Simulation summary

MgLa2 (P4/mmm, tetragonal), (110) facet, 10.6 Å thick film
functional: r²SCAN
mean distance to the closest neighbouring atom: 3.401 Å
distance between the top and bottom atomic planes of the slab: 8.345 Å
minimum nearest-neighbour distance: 3.354 Å

MnCo5 (P4/mmm), (110) surface, 6.9 Å film
functional: PBEsol
mean distance to the closest neighbouring atom: 2.408 Å
distance between the top and bottom atomic planes of the slab: 5.931 Å
minimum nearest-neighbour distance: 2.381 Å

Y4ScAg5 (P4/mmm, tetragonal), (110) facet, 5.0 Å thick film
functional: r²SCAN
mean distance to the closest neighbouring atom: 2.880 Å
distance between the top and bottom atomic planes of the slab: 2.591 Å
minimum nearest-neighbour distance: 2.745 Å

CaIr2O6 (P-31m, trigonal), (11-20) facet, 7.9 Å thick film
functional: r²SCAN
mean distance to the closest neighbouring atom: 1.943 Å
distance between the top and bottom atomic planes of the slab: 7.183 Å
minimum nearest-neighbour distance: 1.797 Å